When the beryllium–vacancy complex (Be_Ga–V_Ga) in gallium nitride (charge -2, spin 1, about C1 symmetry, nucleus: Ga with 4 N at 1.92 to 1.96 Å, 5.23 Å from the atom with the most spin) is calculated with HSE06 hybrid DFT, the ⁶⁹Ga nuclear quadrupole coupling eQV_zz/h is 12.7 MHz, the asymmetry parameter of the electric-field-gradient (EFG) tensor is 0.22, the N↑ − N↓ in the atom's Voronoi cell is -0.005 electrons, the local s-channel spin population (PAW-sphere projection) is -0.006 electrons, the Np↑ − Np↓ in the atom's PAW sphere is -0.011 electrons and the d-orbital spin population in the atom's PAW sphere is 0.009 electrons.
When a mercury-on-gallium substitution in β-gallium oxide (charge +1, spin 1, on the Ga site with 6 O at a mean 2.00 Å, about Cs symmetry, nucleus: Ga with 6 O at 1.91 to 2.13 Å, 3.19 Å from the atom with the most spin, mean of 2 alike) is calculated with DD-PBE0 on HSE06 geometries, the ⁶⁹Ga nuclear quadrupole coupling eQV_zz/h is 13.8 MHz and the N↑ − N↓ in the atom's Voronoi cell is -0.004 electrons.